Calculated properties

compound & space group & theory & result & measured \\
\hline
Mn$_5$CuNa$_4$O$_{10}$ & C2/m & r2SCAN meta-GGA & crystallographic density D$_x$ 4.50 g/cm^3; cohesive energy 4.58 eV per atom & - \\
Ag$_2$BaGe$_2$ & I4/mmm & DFT (PBEsol) & net magnetization 0.0 μB/atom & - \\
BiLi$_5$S$_4$ & R-3m & r2SCAN+D4 & net magnetization 0.0 μB/atom & - \\
RbVBr3 & P63/mmc & r2SCAN+U & crystallographic density D$_x$ 4.05 g/cm^3; energy relative to competing phases -26 meV per atom & - \\
InCaI$_3$ & Cmcm & r2SCAN meta-GGA & high-frequency dielectric constant ε$_∞$ (r2SCAN) 4.76 & - \\
rhenium tetrafluoride (ReF$_4$) & P-1 & r2SCAN meta-GGA & E$_{form}$ -2.2 eV per atom & - \\
LaKSiS$_4$ & P2$_1$ & r2SCAN meta-GGA & crystallographic density D$_x$ 3.01 g/cm^3; energy relative to competing phases -49 meV per atom; cohesive energy 4.74 eV per atom & LaKSiS4 (monoclinic): density = 3.127 g/cm³ (single crystal, from X-ray cell) \\
CoFe$_3$ZrP$_2$ & R3m & r2SCAN meta-GGA & crystallographic density D$_x$ 6.93 g/cm^3; cohesive energy 5.06 eV per atom; DOS at E$_F$ 0.31 per eV per atom & - \\